Computed values

| Formula | System | Method | Remark | Result |
|---|---|---|---|---|
| a free-standing (001) film of 4 cation layers cut from monoclinic (P21/c) ZrO2 | with 2 H2O taken up on each face per 27 Å² cell | r2SCAN on r2SCAN+rVV10 geometries | not checked against measurements; sensitive to the arrangement of H | vacuum-level difference ΔE_vac between the two sides (absolute value) 0.00 eV |
| isolated slab with 6 metal-atom layers built from bulk P21/c Hf0.5Zr0.5O2 in the (100) orientation | interleaved Hf and Zr planes, top and bottom surfaces each with 3 H2O adsorbed per 27 Å² cell | LDA on r2SCAN+rVV10 geometries | not checked against measurements; some molecules are loosely bound and turn easily; sensitive to the arrangement of H | vacuum-level difference ΔE_vac between the two sides (absolute value) 0.02 eV |
| substrate-free HfO2 film 6 cation layers thick, cut parallel to the (001) plane of the non-polar Pbcn crystal | indices for (a, b, c) = (4.9, 5.7, 5.2) Å, 1 H2O(ads) per 28 Å² on each side | r2SCAN on r2SCAN+rVV10 geometries | not checked against measurements; sensitive to the arrangement of H | vacuum-level difference ΔE_vac between the two sides (absolute value) 0.01 eV |
| free-standing α-Al2O3(11-20) thin film (corundum, R-3c, 6 cation layers) | indices for (a, b, c) = (4.8, 4.8, 13.0) Å, 4 H2O(ads) per 36 Å² on each side | PBEsol on r2SCAN+rVV10 geometries | not checked against measurements; some molecules are loosely bound and turn easily; sensitive to the arrangement of H | vacuum-level difference ΔE_vac between the two sides (absolute value) 0.53 eV |
| unsupported (100) slab of rutile TiO2 (space group P42/mnm) containing 6 cation layers | (2×2) surface cell of 54 Å², 3 HCl adsorbed per side | LDA on r2SCAN+rVV10 geometries | not checked against measurements; sensitive to the arrangement of H | vacuum-level difference ΔE_vac between the two sides (absolute value) 0.06 eV |
| a free-standing (11-20) film of 10 cation layers cut from wurtzite (P63mc) AlN | with 3 HF taken up on each face per 27 Å² cell | r2SCAN on r2SCAN+rVV10 geometries | not checked against measurements; sensitive to the arrangement of H | vacuum-level difference ΔE_vac between the two sides (absolute value) 0.01 eV |
| β-Ga2O3 film (C2/m phase, (100) orientation, free-standing, 6 cation layers) | planes indexed in a 12.2 × 3.0 × 5.8 Å lattice, (2×1) surface mesh, loading of 1 H2O/35 Å² on each face | r2SCAN+rVV10 | not checked against measurements; sensitive to the arrangement of H | vacuum-level difference ΔE_vac between the two sides (absolute value) 0.01 eV; ΔIP vs. bare film (bulk VBM reference, mean of both surfaces) -0.78 eV |